Simulation summary

[N12-SX] HgZn2S3 (100) (Imm2), 3.9 Å thick layer: calculated VBM–CBM gap = 3.20 eV